near-interface V_C for SiO₂ on polar-face 4H-SiC (model 3), 1.2 Å deep in 4H-SiC from interface 1, SiO₂ on the (0001) Si face, 4-fold Si-coordinated site by HSE (remark: one site in one model; the defect moves or rebonds away from this site; this method missed its lab check) => Hubbard U of the defect level, U_eff, with q = +1 as the middle charge state -0.31 eV, Hubbard U of the defect level, U_eff, with q = 0 as the middle charge state 1.59 eV
the reaction TiCpCl3* → TiCpCl2* + Cl* on Si-terminated C54-TiSi2(111) precovered with 8.8 Cl per nm², 1.36 nm² cell by r²SCAN+rVV10//rev-vdW-DF2 (remark: the same calculation in rev-vdW-DF2 missed its lab check on clean surfaces' barriers; the layer has a lower arrangement that the search missed; the surface itself rearranges; counts from the reactant's rearranged layer; the top may be too high, as its layer is in a higher form than the reactant's; the search may have missed a lower arrangement of the layer; may include a further rebuilding of the surface; no saddle, and the path may rise further) => apparent activation energy along the proposed path, relative to the reactant in the gas phase 1.52 eV
C on O's site near the interface of amorphous HfO2 on amorphous InGaZnO4, 6.7 Å into the amorphous InGaZnO4 from interface 1 by r²SCAN (remark: one site in one model; a metastable level in HSE06; the glass itself may hold the carrier; a nearby site is lower; a lower state of another sort isn't counted; includes a wider rearrangement of the stack; the same calculation in HSE06 missed its lab check) => Et − Ev (+3/+2), a-InGaZnO₄ 0.48 eV
PtF6 adsorbed on Si-terminated PtSi(011) (axes b < a < c) precovered with 5.1 F per nm², 1.58 nm² cell by RPBE//rev-vdW-DF2 (remark: the same calculation in rev-vdW-DF2 missed its lab check on clean surfaces; the surface itself rearranges; an adsorbed state may be short-lived) => adsorption energy E_ads (negative = bound) -2.67 eV
bixbyite In2O3 in Ia-3, Li on In's site, charge 0, C2 symmetry, local vibrational mode: the 3rd highest of 3, in a phonon gap by PBEsol at r²SCAN's lattice (remark: its lab check passed, but had no case like this; may lie within the host's longitudinal optical band) => ω_harm (80-site cell, 1 k-point) 261 1/cm
Si(100)-(2×1):Cl with Cl–Si–Si–Cl dimers, Si atom (in F2Si; bonded to 2 F, and to Cl and Si of the surface) of reacted SiF2 (turned into ClF2Si (with Cl from the slab, on Si)), adsorbate coverage of 0.85 per nm² by PBEsol ΔSCF on r²SCAN+rVV10 geometries (remark: not checked against measurements; other products may be lower) => EB(Si 2p3/2) − EB(Si 2p3/2 of Si bonded to 2 F in gas-phase SiF₂) -2.35 eV
amorphous In-Ga-Zn-O (In:Ga:Zn = 5:1:6), O atom (bonded to 3 In and 1 Zn; 3.98 Å from the defect) at an O vacancy holding two H (charge 0; as two H on metals; the missing O was bonded to 4 Zn; nearest metals Zn at 1.9 Å, Zn at 1.9 Å, Zn at 1.9 Å, Zn at 2.2 Å and Ga at 3.5 Å) by r²SCAN (remark: not checked against measurements; a learned potential made the glass; with the core hole its sign may differ) => initial-state O 1s core-level binding energy shift relative to the O average in the defect-free film -0.48 eV, O 1s binding energy shift in the initial-state approximation, relative to the same atom without the defect -0.10 eV
amorphous In-Ga-Zn oxide (In:Ga:Zn = 1:3:6), Zn atom (bonded to 4 O; 4.00 Å from the defect) at an O vacancy (charge 0; the missing O was bonded to 1 In, 1 Ga and 2 Zn; nearest metals In at 1.6 Å, Ga at 1.9 Å, Zn at 2.1 Å, Zn at 2.1 Å and Zn at 3.5 Å) by HSE06 on r²SCAN geometries (remark: such values missed their lab check; a learned potential made the glass) => ⁶⁷Zn NQCC (C_Q) 27.0 MHz
amorphous ternary oxide containing indium and gallium in a mole ratio of 1 to 5, O atom (neighbours Ga at 1.93 Å (which has 5 O), Ga at 1.96 Å (4 O), In at 2.10 Å (6 O), In at 2.28 Å (6 O); 3.58 Å from the defect) at an O vacancy (charge +2; the missing O was bonded to 3 Ga; nearest metals Ga at 1.6 Å, Ga at 2.4 Å, Ga at 3.1 Å, In at 3.3 Å and Ga at 3.6 Å) by r²SCAN with a full core hole (remark: such values missed their lab check; a learned potential made the glass; includes a lasting rearrangement of the glass) => O K-edge XANES onset shift (same atom, with defect minus without) 0.04 eV, O K-edge XANES centroid shift (same atom, with defect minus without) -0.15 eV
pristine amorphous InGaZnO₄, reaction N2H4 → NHNH2* + H* (dissociative adsorption), cell area 1.16 nm² by r²SCAN+rVV10 (remark: one patch of a glass that a learned potential made) => ΔE_ZPE for the forward barrier from the adsorbed state -0.16 eV, zero-point energy of the transition state relative to that of the isolated reactants -0.05 eV, ΔZPE of adsorption prior to reaction 0.11 eV, zero-point correction to the reaction energy from the separated reactants to the product 0.04 eV
bare rutile TiO2(110), band of the Mo-O stretch of O bonded to Mo (one mode per cell) at the reacting site after the step MoO2Cl2 → MoO2Cl* + Cl*, 1.1 nm² cell by r²SCAN+rVV10 (remark: the product may have lower forms) => average length of the stretching bonds 1.667 Å, interatomic force constant along the bond axis, from the Cartesian Hessian 52.2 eV/Å²
Mn in place of Al at the Σ11 (113)[11̄0] symmetric tilt boundary of an L1_2 Al₃Sc bicrystal, A = 1.11 nm² per solute by r²SCAN (remark: not checked against measurements) => energy change on moving the solute from a substitutional site in bulk Al₃Sc to the most stable segregation site -0.08 eV
HfN/Zn₀.₆₇Mg₀.₃₃O/HfN stack in short circuit ((0001)-oriented wurtzite film, Hf-terminated (111) electrodes), film thickness 8 cation layers, ordered zigzag chains of the minor cation, B1-HfN constrained to the film's in-plane lattice, one domain by r²SCAN+rVV10 (remark: this method missed its lab check; an interface reacted; carriers spilled into the film in r2SCAN+rVV10, so barriers and fields reflect a pinned band edge, not the interface; includes any change in the interface's bonding) => electron barrier change ΔΦn upon polarization switching (away from the electrode minus toward it) 0.88 eV, effective electrode screening length (λ_eff) 0.050 Å
pristine copper (110) surface, one impact of a neutral 25 eV Ar atom, 0 K slab, normal-incidence trajectory whose line lies 1.25 Å from one Cu at the top and 1.01 Å from another Cu 1.1 Å under the top by RPBE on r²SCAN geometries (remark: not checked against measurements; one trajectory, not a mean) => ΔE from the pre-impact slab and free projectile to the relaxed slab and everything that left it, at rest 0.22 eV
amorphous In-Ga oxide (In:Ga = 1:2), Ga atom (bonded to 4 O at 1.80 to 1.94 Å) (the higher in coupling of 2 such), defect-free, quenched sample 3 by r²SCAN with semicore states (remark: such values missed their lab check; a learned potential made the glass) => nuclear quadrupole coupling constant C_Q of ⁷¹Ga 24.6 MHz
(001) face of bare monoclinic HfO₂, ordered monolayer of the sulfonic acid C10H5F17O3S (R-SO3H → RSO3* + H*, R = 1H,1H,2H,2H-perfluorodecyl, H* on a surface anion), surface density 2.53 molecules per nm², 2 in each cell by optB88-vdW on rev-vdW-DF2 geometries (remark: this kind of calculation missed its lab check; such changes were mostly too negative; the surface may rebuild to a lower form; includes a rearrangement of the surface) => work function shift ΔΦ on coating (vacuum-level step, excluding band bending) -0.53 eV